Calculated properties

Crystal & Symmetry & Case & Functional & Result & lab value \\
\hline
Hg₃S₂Te(112̄0) & P3m1 & t_film = 8.8 Å & PBEsol & conduction band minimum below the vacuum level 4.53 eV & - \\
Co₄NiPt₂(100) & C2/m & t_film = 4.2 Å & PBEsol & net magnetic moment μ 1.33 μ_B/atom & - \\
Bi₆S₅Sb₂Se₇ & - & 2D form & PBE & calculated band gap 0.78 eV & - \\
α-quartz SiO2 & P3221 & (0001) surface, 5.5 Å film & HSE06@PBE & conduction band minimum below the vacuum level 4.21 eV & SiO2 (amorphous): electron affinity = 0.9 eV (298 K) \\
Ga₂Ge₂ScZr & C2 & - & r2SCAN+rVV10 & average DOS within approximately ±0.4 eV of the Fermi level 0.394 states/eV per atom & - \\
PtS₂Se₂Zr & Pm & 2D form, 2 layers thick & MS2 & calculated direct band gap 1.047 eV & - \\
Ag₃Ti & Pm3̄m & - & PBEsol & average DOS within approximately ±0.2 eV of the Fermi level 1.379 states/eV per atom; spin polarisation in the vicinity of the Fermi level 53.40 %; largest single-site spin moment (m_max) 1.288 μ_B & - \\
CoFeNi(010) & Imm2 & t_film = 8.7 Å & EAM (force field) & surface energy γ 1.85 J/m^2 & - \\